1T-PtS2 (P-3m1), cobalt on the platinum site, 11.1% Co by GFN1-xTB (tight binding) (remark: doubtful: it relaxed to a cell whose proportions differ from the given one's by over 8%) => computed energy gap between occupied and unoccupied states 0.000 eV
Ni7 Ta1 (P-6m2), neutral nitrogen at an interstitial site, 24-atom cell by HSEsol => DOS near E_F (about ±0.4 eV) 0.538 states/eV per atom
Zr6CuAs2 (P-62m), (10-10) surface, 19.2 Å film by r²SCAN+SOC => computed electronic band gap 0.00 eV
orthorhombic CuGeO3, zinc on the germanium site, 1 in 8 by r²SCAN+rVV10 (remark: not the ground state) => substitutional energy 2.64 eV
Ta1 W1 (P-1), neutral nitrogen at an interstitial site, 32-atom cell by r2SCAN meta-GGA => largest displacement of a host atom 0.313 angstrom
Ru1 Si1 Zn2 (P6_3/mmc) by PET-OMat-S (machine-learned potential) => V/N 15.0 Å³/atom
La4 Rh1 (I4_1/amd), neutral rhodium vacancy, 30-atom cell by r2SCAN meta-GGA => average displacement of first-nearest-neighbor atoms away from the defect site -0.100 angstrom, largest displacement of a host atom 0.186 angstrom
paramontroseite VO2 (Pnma), (100) facet, 18.5 Å film by DFT (PBEsol) => work function 5.68 eV; vs observed: VO2 (P21/c): work function = 4.81 eV